- bare W(110) surface, reaction Hf(NMe2)4 → C8H23HfN4* + H* (by C-H scission; Hf(NMe2)4 = tetrakis(dimethylamido)hafnium) at a full inhibitor layer of 3-hexyne (bound by hexyne → C6H9* + ½ H2; 3.4 per nm²), less one molecule per cell,, 1.48 nm² supercell, gas pressure 10 Pa: transition-state theory on r²SCAN+rVV10 (remark: not checked against measurements; assumes that the H is carried off; with estimated vibrations) log10(net TOF / s⁻¹) at 150 °C, without competing reactions -3.3, log10(net TOF / s⁻¹) at 250 °C, without competing reactions -4.0, log10(net TOF / s⁻¹) at 350 °C, without competing reactions -4.4
- gaseous CuI, name: copper monoiodide: CCSD(T)//ωB97X-D3(BJ) (remark: includes a large, rough spin-orbit shift) vertical ionization potential 8.80 eV
- ZrO2:Mg (Pca2₁, 3.12% cation-site substitution, 1.56% of O sites vacant for charge balance), (111) epitaxial film, biaxial strain of 0%, alloy modelled by one Zr31MgO63 SQS, spatially uniform switching where the spacer layers turn polar and the polar layers turn into spacers: HSE06 on r²SCAN+rVV10 geometries (remark: not checked against measurements) activation barrier for ferroelectric switching 40.6 meV per formula unit
- gas-phase reaction CF2CCHC(CF2)OH → CF2CCCCF2 + H2O: RPBE//PBE0-D3(BJ) (remark: the same calculation in ωB97M-V missed its lab check on main-group barriers) transition-state enthalpy relative to reactants at 298 K, one step 304.4 kJ mol⁻¹